TaVB₄ in Pmma; PBEsol; formation energy -0.73 eV per atom
La₄BiAs₂Te in P2/m; TM; formation energy -1.53 eV per atom
CoGeSi in P6₃/mmc; WC (remark: doubtful: it includes the strain energy of another functional's geometry); formation energy 0.13 eV per atom
TaNb₂Se₆H₃ in Cc; rVV10; formation energy -0.70 eV per atom
RuCo₂NiSi₂ in P3m1; HSE06 (remark: doubtful); formation energy -0.42 eV per atom
Co4PdCu in P-6; HSE06 (remark: doubtful: it includes the strain energy of another functional's geometry); formation energy 0.00 eV per atom
Fe₃Co₃Cu₄ in P3m1; r²SCAN+rVV10 (remark: doubtful: it includes the strain energy of another functional's geometry); formation energy 0.09 eV per atom
MgCdSe₂ in I4̄2d; PBEsol; formation energy -0.89 eV per atom
V₆MoFe in Cmmm; LDA (remark: doubtful: it includes the strain energy of another functional's geometry); formation energy -0.12 eV per atom
YNi₄Si₆ in I4̄2m; PET-OMat-S (machine-learned potential); formation energy -0.44 eV per atom
CuAlS₂ (copper aluminum disulfide) in P4₂/m; PET-OMat-S (machine-learned potential); formation energy -0.72 eV per atom
PdNiIn₄ in P4/mmm; WC (remark: doubtful: it includes the strain energy of another functional's geometry); formation energy -0.22 eV per atom
Ti₃VC₂P₂ in P3̄m1; PET-OMat-S (machine-learned potential); formation energy -0.97 eV per atom
Ti3Al2Cu in P-3m1; r2SCAN; formation energy -0.26 eV per atom
CsSrH₃ in Pm3̄m; SevenNet-0 (machine-learned potential); formation energy -0.42 eV per atom
Cu₂Ge in Pnma; PBEsol; formation energy 0.04 eV per atom
SnGeSSe in Pmmn; MS0; formation energy -0.22 eV per atom
Mg₃Zn₃Se₅Te in P3m1; PBEsol; formation energy -0.87 eV per atom
SrCa₂Tl₄O₉ in R32; PBEsol; formation energy -1.53 eV per atom
Cs2Ag2ZrSe4 in C222; HSE06; formation energy -1.16 eV per atom
Na2AlGaSSe3 in P1; WC (remark: doubtful: it includes the strain energy of another functional's geometry); formation energy -0.97 eV per atom
NiAs-type magnesium sulfide; PET-OMAD-S (machine-learned potential); formation energy -1.47 eV per atom; vs experiment: MgS (rock salt, Fm-3m): formation enthalpy -346 kJ/mol, or -1.79 eV/atom
Ba₂SrBr₆ in P6̄2m; HSE06; formation energy -2.45 eV per atom
RuCo3GeSi3 in R3; AM05 (remark: doubtful: it includes the strain energy of another functional's geometry); formation energy -0.59 eV per atom
PtSnSe₃ in C2/m; r2SCAN (remark: doubtful: it includes the strain energy of another functional's geometry); formation energy -0.39 eV per atom
Pb₂Cd₃S₄Se in R3m; PET-MAD-S 1.6 (machine-learned potential); formation energy -0.67 eV per atom
LaIrPdSb2 in P4/nmm; SevenNet-0 (machine-learned potential); formation energy -0.82 eV per atom
SrPdCuGe₂ in I4̄m2; r2SCAN; formation energy -0.56 eV per atom
Pt₂Ni₂GeSi in P4mm; PBEsol; formation energy -0.56 eV per atom
Y3Sc3AsTe5 in Cm; r2SCAN; formation energy -1.50 eV per atom
NaHgTe in C2/m; PET-MAD-S 1.6 (machine-learned potential) (remark: doubtful: it relaxed to a cell whose proportions differ from the given one's by over 8%); formation energy -0.61 eV per atom
Ti₂ZnGa in P4/mmm; AM05; formation energy -0.41 eV per atom